Simulation summary

formula, system, functional, log₁₀(p/cm⁻³) at 300 K
B3 BeTe, "density: 18, kelvin: 300, masses: electron 1.07 hole 1.39", py-sc-fermi, 17.7